Simulation summary

NaLaAu4O8 (I-4) by MACE-MPA-0+D3(BJ) (machine-learned potential) => elastic constant C44 39.25 GPa, Poisson's ratio (Hill average) 0.314, longitudinal speed of sound in a polycrystal 3.719 km/s, transverse speed of sound in a polycrystal 1.937 km/s, elastic Debye temperature 269.4 K
Sr2RuPbO6 (P4/mmm) by DFT (r2SCAN) (remark: doubtful: it includes the strain energy of another functional's geometry) => formation energy -1.9 eV/atom
MnFe2Ni9 (P-3m1), -0.75% biaxial strain in the (0001) plane by SevenNet-0 (machine-learned potential) => energy relative to the unstrained cell 1.139 meV/atom, mean in-plane stress, positive in tension -2.234 GPa
Ba2SrHfTi2O9 (Cmmm), +2% biaxial strain in the (001) plane, other dimensions held by DFT (r2SCAN) => mean distance to the nearest neighbour 2.175 Å, shortest distance from Sr to its first shell of neighbours 2.857 Å, longest distance from Sr to its first shell of neighbours 2.905 Å
ordered AlP0.5As0.25Sb0.25 (Pmm2) by PET-OMAD-S (machine-learned potential) => lowest optical phonon at the zone centre (negative if imaginary) 69.91 cm⁻¹
ordered Zn0.5Hg0.5S (P3m1) by DFT-PBE => calculated smallest direct gap 0.374 eV
ordered Hf0.5Zr0.5TaW (Pmma) by PET-OMAD-S (machine-learned potential) => volume 19 Å³/atom
LiBiTi2O6 (P4/mmm) by SevenNet-l3i5 (machine-learned potential) => volume 12 Å³/atom
ordered ZnSi0.5Ge0.5P2 (Pc), +2.4% biaxial strain in the (010) plane by HSE06@PBE => calculated band gap 1.6 eV
Ti2TaCu6Pt3 (Pmm2) by EAM (force field) (remark: doubtful: it relaxed to a cell whose proportions differ from the given one's by over 8%) => volume 14 Å³/atom
ScInGa2O6 (P3m1) by SevenNet-0 (machine-learned potential) => bulk modulus 165 GPa
GaAlO3 (Cm), +1.5% uniaxial strain along [001] by rev-vdW-DF2 => hole mass (harmonic mean over directions) 3.307 m_e